Hf2Ir2Co2InGa (#115) / r²SCAN / electronic DOS in a window of about ±0.4 eV centered on the Fermi energy 0.300 states/eV per atom / near-EF spin polarization 71.33 % / maximum local spin moment 1.329 μ_B
Y3FeAl3Sn2 (P-62m), (10-10) surface, 18.6 Å film / PBEsol / surface energy per unit area 1.2 J/m^2
Ca5InGa2 (#69) / r2SCAN+SOC / electronic DOS in a window of about ±0.4 eV centered on the Fermi energy 0.706 states/eV per atom
AgVF6 (#148), v_V (q = 0) defect, 32-atom cell, chemical potentials of the pure elements / HSE06 (remark: doubtful: it includes the strain energy of another functional's geometry) / defect formation enthalpy ΔHf 17.3 eV
IrSF (#156), two-dimensional crystal, number of layers: 1 / rev-vdW-DF2 (remark: doubtful) / valence band maximum below the vacuum level 5.9 eV
Ta2Nb7 (C2/m), (010) surface, 7.0 Å film / PBEsol / calculated energy band gap 0.0 eV
ZrSn2Se6, P_Se defect in a sheet, 1/24 substitution / r²SCAN / substitution energy E_sub 2.1 eV
Ba2LaRuO6 (R-3), W substituting for Ba, 1 in 8 / PBEsol+DMFT (remark: not the ground state) / largest long-lived d-shell local moment in the paramagnetic state 1.754 μ_B / largest unscreened (instantaneous) d-shell local moment 2.124 μ_B
InHBr (C2/m) / TASK / calculated maximum gap around the Fermi energy 3.442 eV / calculated energy of the lowest unoccupied state relative to the highest occupied state 3.442 eV
TaRh2Ga(110) surface (#123), 4.1 Å thick film / HISS+SOC / calculated energy band gap 0.0 eV
Ca4Hf4O11 (#6), La_Hf defect (6-fold site), 1/8 substitution / HSE06 / calculated maximum gap around the Fermi energy 2.824 eV / calculated energy of the lowest unoccupied state relative to the highest occupied state 1.388 eV / total magnetization of the cell 1 μ_B / maximum local spin moment 0.034 μ_B
MgCd5S2Se4 (#8) / r²SCAN / hole conductivity effective mass (directional harmonic mean) 0.371 m₀
Lu2BiO2, (101) film, about 7 Å thick (on the ordered crystal's own axes), with Sc for the outermost Lu / PBEsol / ⟨dNN⟩ 2.258 Å / thickness between the outermost atoms 5.626 Å / shortest interatomic distance between a substituted site and the remainder of the film 1.934 Å
Mg3CdCu6Si2 (#156) / TM / calculated energy band gap 0.0 eV
Sc2Cr2CSi2 (#12), Si_C (q = 0) defect, 28-atom supercell / PBEsol / electronic DOS in a window of about ±0.4 eV centered on the Fermi energy 0.450 states/eV per atom
Zr3SSe4Te (P3m1), P substituting for S, 1 in 4 / LDA (remark: doubtful: it includes the strain energy of another functional's geometry) / substitution energy E_sub 2.0 eV